DFT results

The (10-14) surface of MoCr7 (R-3m) (no spin) was studied in r²SCAN, where its surface energy equals 3.54 J/m2.